According to HSE06@PBE, the (11-20) surface of α-germanium(II) telluride (4.2 Å thick layer) has a computed band gap of 0.95 eV. In experiments on bulk GeTe (R3m), the optical gap is 0.5 eV.
At the PBE+D4 level, the (100) surface of CaMgH4 [P21/m] (5.8 Å thick layer) shows a conduction band minimum below the vacuum level of 2.89 eV.
According to r²SCAN+rVV10, Pd3PtS4 [Fmmm] has a V/N of 18.6 Å³ per atom.
According to PBE, a (10-10) film of LiAg (about 8 Å thick, with Au for the outermost Li) has a vacuum work function of 4.49 eV.
At the r²SCAN+D3(BJ) level, a neutral La vacancy (V(La)) in Pu2C3-type dilanthanum tricarbide (calculated in a cell of 40 atoms) shows a DOS near E_F (about ±0.4 eV) of 0.457 states/eV per atom.
At the PBEsol level, the (11-20) surface of In2AlSb3 [P3m1] (9.1 Å thick layer) shows an average nearest-neighbor distance of 2.738 angstrom, a separation of the film's two opposite outermost atomic planes of 7.625 angstrom and a closest atom–atom distance of 2.655 angstrom.
According to PBEsol, a neutral Nb vacancy in Nb2CSn MAX phase [P63/mmc] (32-atom cell) has a DOS near E_F (about ±0.4 eV) of 0.519 states/eV per atom.
At the r2SCAN level, neutral O at an interstitial site (O(i)) in NiAs-type SnCu [P63/mmc] (calculated in a cell of 32 atoms) shows a DOS near E_F (about ±0.4 eV) of 0.301 states/eV per atom.
According to MACE-MPA-0 (machine-learned potential), a substitutional Mn impurity at the Hf site (Mn(Hf)) in ordered Hf0.5Ti0.5Si [P21/m] (substituted fraction x = 1/8) has a substitution energy of 1.70 eV.
According to PBE, the (11-20) surface of AuAg3 [R-3m] (7.4 Å thick layer) has an average nearest-neighbor distance of 2.844 angstrom, a separation of the film's two opposite outermost atomic planes of 5.738 angstrom and a closest atom–atom distance of 2.801 angstrom.
At the PBEsol level, PbSnTe2 [P4/mmm] shows a V/N of 32.3 Å³ per atom.
At the r2SCAN level, LaWB4 [Cmmm] shows a DOS near E_F (about ±0.4 eV) of 0.093 states/eV per atom.
According to PBE, neutral Si on the C site (Si(C)) in 2H-carborundum (biaxially strained by +1.5% in the (0001) plane, supercell of 36 atoms, carbon-rich) has a defect formation enthalpy ΔH_f of 4.21 eV.
According to PBE, PtNiGeSi [Pm] has a DOS near E_F (about ±0.4 eV) of 0.300 states/eV per atom.
At the LDA level, the (11-20) surface of SnGe2SeTe2 [P3m1] (8.3 Å film) shows a conduction band minimum below the vacuum level of 4.31 eV.
According to LDA, a neutral Mo vacancy (V(Mo)) (site 4 of 4) in ordered MoS0.25Te1.75 [P3m1] (36-atom simulation cell, with respect to the elemental phases) (remark: doubtful: it includes the strain energy of another functional's geometry) has a defect formation enthalpy ΔH_f of 3.44 eV.
At the optB86b-vdW level, the (110) surface of ReTe2 (rhenium ditelluride) [Pa-3] (9.2 Å thick layer) shows a vacuum work function of 4.66 eV.
According to PBEsol, neutral Se on the Pb site (Se(Pb)) (site 2 of 6) in Pb6SSe3Te2 [Pm] (calculated in a cell of 24 atoms) has an avg. 1NN radial relaxation around the defect (+ outward, − inward) of 0.119 angstrom and a largest displacement magnitude among host-lattice atoms of 0.318 angstrom.
At the PBE level, ordered In0.75Al0.25P0.5Sb0.5 [R3m] shows a computed E_gap (HOMO-LUMO) of 0.000 eV.
According to PBEsol, a (0001)-oriented film of LiHg3 (t ≈ 7 Å, outermost Hg atoms replaced with Au) has a computed band gap of 0.00 eV.
At the PBE level, Fe substituting for Cu (site 4 of 5) in Cu4Zn [P-6m2] (12.5% Fe) (remark: doubtful: the run may have ended in a false, metastable or unconverged electronic or spin state) shows a DOS near E_F (about ±0.4 eV) of 0.636 states/eV per atom, a total spin moment per cell of 0.000 μ_B and a largest local spin magnetic moment μ_spin of 0.000 μ_B.
At the revTPSS level, a neutral Al vacancy (V(Al)) in SrAl2B2O7 [R32] (36-atom simulation cell, with respect to the elemental phases) (remark: doubtful: it includes the strain energy of another functional's geometry) shows a defect formation enthalpy ΔH_f of 12.50 eV.
At the PBE level, YSc4N5 [C2/m] shows a shear modulus (VRH average) of 142.5 GPa and an E_VRH of 340.6 GPa.
According to PBE+D3(BJ), ordered Sn0.5Ge0.5S2 [P3m1] has a ΔH_f of -0.44 eV per atom.